First-principles data

Calculations on holes in Ag3Hg2In3Te8 (P-4) with HSE06+SOC yield a thermopower at 900 K for a doping level of 1e+18 cm⁻³ of 26 μV K⁻¹, a thermopower at 900 K for a doping level of 1e+19 cm⁻³ of 375 μV K⁻¹, a thermopower at 900 K for a doping level of 1e+20 cm⁻³ of 208 μV K⁻¹ and a thermopower at 900 K for a doping level of 1e+21 cm⁻³ of 75 μV K⁻¹.